Calculated properties

Within N12, Sc6Zn5Al in #65 is found to have a DOS near EF (about ±0.4 eV) of 0.798 states/eV per atom.

Within PET-MAD-S 1.6 (machine-learned potential), IrSbSe in #14 is found to have a lowest ω_opt(Γ) (< 0 if imaginary) of 89.06 cm⁻¹.

Rb2NaBi in P63/mmc (on the lattice of K2NaBi) was studied in PET-MAD-S 1.6 (machine-learned potential), where its elastic stiffness constant C44 equals 8.01 GPa, its polycrystalline Poisson's ratio ν (Hill average) equals 0.241, its longitudinal sound velocity vl (polycrystalline) equals 2.692 km s⁻¹, its polycrystalline transverse sound velocity equals 1.573 km s⁻¹ and its Debye temperature from elastic constants equals 152.1 K.

Within r2SCAN, KAlSe2 in I4/mcm is found to have a formation energy of -1.32 eV atom⁻¹.

Within MACE-MPA-0 (machine-learned potential), CuNi5Zn2 in #139 is found to have a lowest ω_opt(Γ) (< 0 if imaginary) of 96.08 cm⁻¹.

Within r2SCAN, Ba2Y2O5 in C2/m is found to have a volume per atom of 17.4 Å³ per atom.

Within r2SCAN+rVV10, GePt2S4Se2 in #156 is found to have a formation energy of -0.40 eV atom⁻¹.

HfPt8 in I4/mmm was studied in PET-OMat-S (machine-learned potential), where its volume per atom equals 15.9 Å³ per atom.

Within DD-r2SCANH, Sn2PtS6 in #12 is found to have a calculated bandgap energy of 2.40 eV.

Within LAK, H4CuO2F2 in #12 is found to have a net spin moment of 0.11 μB/atom.

Ti2VReS8 in #44 was studied in rVV10, where its formation energy equals -1.07 eV atom⁻¹.

AgCu2GaTe4 in #121 (+1% biaxial strain in the (001) plane) was studied in r2SCAN, where its ε⊥ (normal to the (001) plane) equals -1.401 %.

Mo5W4Al in P4/mmm was studied in PBEsol, where its lowest ω_opt(Γ) (< 0 if imaginary) equals 51.13 cm⁻¹.

Within rev-vdW-DF2, AuAg2S2 in #139 is found to have a formation energy of -0.08 eV atom⁻¹.

Sr2Ca2SbBiSe in #107 was studied in PET-MAD-S 1.6 (machine-learned potential), where its Hill-averaged shear modulus GH equals 25.49 GPa, its modulus of elasticity (Hill average) equals 62.60 GPa, its elastic stiffness constant C11 equals 94.98 GPa, its elastic stiffness constant C12 equals 5.34 GPa, its elastic stiffness constant C13 equals 13.12 GPa and its elastic stiffness constant C33 equals 92.18 GPa.

Cu4I3Cl in #215 was studied in GLLB-SC, where its direction-averaged hole mass mh (harmonic mean) equals 0.481 m₀.